DFT results

Formula; Case; Theory; Remark; Mean Bader charge before the modification (lifted surface Ga bonded to 2 Br of the added atoms) [e]; Mean Bader charge after the modification (lifted surface Ga bonded to 2 Br of the added atoms) [e]
GaAs(110) surface carrying 11.8 adsorbed bromine atoms per nm², with no adsorbates beforehand; 1.35 nm² surface cell; r2SCAN+rVV10; a rebuilt layer, which a real surface needn't reach; 0.68; 1.06